| Compound | System | Theory | Remark | Result |
|---|---|---|---|---|
| reaction Co(acac)3(g) + 1/3 Si3H8(g) → CoSi(s) + 9/2 C2H4(g) + 6 CO(g) + 17/6 H2(g) | acac: acetylacetonate | ωB97M(2) with measured sublimation enthalpies and rev-vdW-DF2's formation energy of the solid | the same calculation in ωB97M-V missed its lab check | 298 K reaction enthalpy 6.92 eV |
| amorphous indium-zinc oxide (1:2 In:Zn) | O atom (neighbours Zn at 1.93 Å (which has 3 O), Zn at 1.96 Å (4 O), Zn at 1.98 Å (4 O), In at 2.25 Å (6 O); 2.52 Å from the defect) at interstitial H (charge -1; as H on metal; nearest metals Zn at 1.9 Å, In at 1.9 Å, Zn at 1.9 Å, Zn at 3.2 Å and Zn at 3.2 Å) | r²SCAN | not checked against measurements; a learned potential made the glass; usually not the lowest form at this charge; includes a lasting rearrangement of the glass; without the cell's charged background, about 0.2 eV higher per unit of positive charge; with the core hole its sign may differ | initial-state chemical shift of the O 1s binding energy from its mean in the defect-free film -0.11 eV; change in the atom's initial-state O 1s binding energy on introducing the defect -0.36 eV |